optB86b-vdW predicts that a 180°-twisted PtS₂ bilayer shifted halfway from AbC AcB to AbC BaC stacking (stacking listed bottom to top, anions in uppercase) (remark: not checked against measurements; sensitive to the choice of valence shells) has an E − E(AbC AcB) of 24.70 meV per unit cell and a d_int (distance between the layers' facing atomic planes) of 2.953 Å.
DFT (LDA) predicts that an antiparallel bilayer of HfS2 on ZrS2 in AbC CbA stacking (bottom-up stacking notation, uppercase anions, strained into a commensurate 1×1 cell) (remark: not checked against measurements) has an E − E(AbC AcB) of 48.99 meV per unit cell, a d_int (distance between the layers' facing atomic planes) of 3.337 Å and an electrostatic potential offset between vacuum plateaus (top minus bottom) of 51.1 mV.